{"compound": "tetragonal Ru2LuB2", "space_group": "I4/mmm", "method": "DFT-r2SCAN", "B_0 [GPa]": 127}
{"compound": "orthorhombic CaO2", "space_group": "Immm", "method": "MACE-MPA-0 (machine-learned potential)", "frequency of the lowest Γ-point optical mode (negative values denote imaginary frequencies) [cm^-1]": 218.6}
{"compound": "Heusler MnCo2Si", "space_group": "Fm-3m", "system": "+4.5% biaxial strain in the (110) plane", "method": "MACE-MPA-0 (machine-learned potential)", "frequency of the lowest Γ-point optical mode (negative values denote imaginary frequencies) [cm^-1]": 156.6}
{"compound": "monoclinic Cu2Au3", "space_group": "C2/m", "method": "DFT-r2SCAN", "ΔH_f [eV atom⁻¹]": -0.03}
{"compound": "trigonal BaSi2", "space_group": "P-3m1", "system": "-1.5% biaxial strain in the (0001) plane", "method": "DFT-PBEsol", "bulk resistivity × MFP, basal plane [10⁻¹⁶ Ω m²]": 19.75, "ρλ product along [001] [10⁻¹⁶ Ω m²]": 25.36, "strain energy E_s [meV atom⁻¹]": 4.801, "mean in-plane stress (negative in compression) [GPa]": -2.157}
{"compound": "tetragonal IrCuLaP2", "space_group": "I-4m2", "method": "vdW-DF2", "remark": "doubtful: it relaxed to a cell whose proportions differ from the given one's by over 8%", "volume per atom [A^3/atom]": 19.3}
{"compound": "tetragonal HfCo2Si2", "space_group": "I4/mmm", "method": "MS2", "near-Fermi-level density of states (DOS, window half-width ≈ 0.2 eV) [states/eV per atom]": 0.381}
{"compound": "hexagonal VTaN2", "space_group": "P-6", "method": "DFT-r2SCAN", "volume per atom [A^3/atom]": 10.5}
{"compound": "orthorhombic AuPtLa2", "space_group": "Amm2", "method": "revTPSS", "near-Fermi-level density of states (DOS, window half-width ≈ 0.2 eV) [states/eV per atom]": 0.815, "⟨v_F⟩ [10⁵ m/s]": 4.526}
{"compound": "rhombohedral BiInLi2Cl6", "space_group": "R-3", "method": "DFT-PBEsol", "effective mass of electrons [m_0]": 0.72}
{"compound": "triclinic SnCaBa", "space_group": "P-1", "method": "DFT-HSE06", "volume per atom [A^3/atom]": 40.2}
{"compound": "CuAu-ordered AlCuSe2", "system": "+1.6% uniaxial strain along [110]", "method": "HSE06+D3", "remark": "without LO-TO splitting", "maximum zone-center phonon frequency (no LO-TO splitting) [cm^-1]": 382}
{"compound": "trigonal Zn3HgBe2Te6", "space_group": "P3m1", "method": "MS0", "calculated band gap [eV]": 0.80}
{"compound": "tetragonal BiSc4Sb3Se4", "space_group": "I4mm", "method": "DFT-r2SCAN", "frequency of the lowest Γ-point optical mode (negative values denote imaginary frequencies) [cm^-1]": 44.72}
{"compound": "hexagonal W3Ru2C2N3", "space_group": "P-6m2", "method": "DFT-PBEsol", "ΔH_f [eV atom⁻¹]": 0.09}
{"compound": "4H-Ge", "space_group": "P63/mmc", "method": "PET-MAD-S 1.6 (machine-learned potential)", "frequency of the lowest Γ-point optical mode (negative values denote imaginary frequencies) [cm^-1]": 46.97}